Simulation summary

| Formula | Space group | Case | Functional | Result |
|---|---|---|---|---|
| Ca1 Hf1 La2 O6 | #187 | - | rSCAN | conduction-band effective mass 0.78 m_e |
| C4Cl3CoO4Si | R3 | at 1.5 GPa | PBEsol0 | theoretical E_g^dir 6.098 eV |